When TaWN2 (P3m1) (+1% uniaxial strain along [0001]) is calculated with PET-OMat-S (machine-learned potential), the volume is 12.6 Å³/atom.